Calculations on a single Si vacancy at the Si-terminated C11b-MoSi₂(101) surface (unreconstructed surface, lowest-energy termination) with r²SCAN + transition-state theory with r²SCAN vibrations (remark: this method missed its lab check on pure metals' adatoms; this ideal face wouldn't be stable in equilibrium; may not be converged with the cell's size) yield a log10 of the surface mass-transport diffusivity δD in cm³/s at 100 °C (across [010], stoichiometric crystal) of -50.8, a log10 of the surface mass-transport diffusivity δD in cm³/s at 300 °C (across [010], stoichiometric crystal) of -36.0 and a log10 of the surface mass-transport diffusivity δD in cm³/s at 400 °C (across [010], stoichiometric crystal) of -31.8.